DFT results

Sr2AuAl7 (P-4m2) was studied in DFT (r2SCAN), where its imaginary part of the dielectric constant due to interband transitions at 3 eV equals 19 and its imaginary part of the dielectric constant due to interband transitions at 5 eV equals 4.5.

tetragonal RhCoTi₂ (P4/mmm) was studied in DFT (r2SCAN), where its spontaneous magnetization equals 0.33 T and its spin polarization at EF equals 44 %.

monoclinic PuK₂RbBr₆ (P2₁/c) was studied in r2SCAN+U, where its minimum plutonium–bromine bond distance d_min equals 2.87 Å, its minimum potassium–bromine bond distance d_min equals 3.30 Å and its minimum rubidium–bromine bond distance d_min equals 3.31 Å.

monoclinic Fe₄OF₇ (Cm) was studied in r2SCAN+U, where its hole effective mass along the b axis equals 15 mₑ.

Within DFT (r2SCAN), trigonal IrLu₂Ba₃O₉ (P3̄m1) is found to have a formation energy of -2.83 eV per atom.

CaAg2Bi2 (Cmcm) was studied in r2SCAN+rVV10, where its distance between nearest silver atoms equals 2.83 Å, its minimum silver–bismuth bond distance d_min equals 2.92 Å, its distance between nearest bismuth atoms equals 3.24 Å and its minimum calcium–bismuth bond distance d_min equals 3.31 Å.

orthorhombic Cs₅AuO₅C (Pmm2) was studied in r2SCAN+rVV10, where its density of states effective mass for electrons equals 1.5 mₑ, its Nc at 300 K equals 4.5e+19 cm⁻³, its splitting between the lowest and second-lowest conduction bands equals 1.35 eV, its effective mass (holes) equals 2.2 mₑ, its mh* (DOS) equals 5.1 mₑ and its effective density of states for holes at T = 300 K equals 2.9e+20 cm⁻³.

Sr2ZnAsP (Cmc21) was studied in r2SCAN+SOC, where its spin splitting ΔEVB equals 0.00 meV, its spin-splitting parameter α of the valence band equals 0.14 eV Å, its conduction-band spin splitting equals 0.00 meV and its conduction-band spin-splitting coefficient α equals 0.10 eV Å.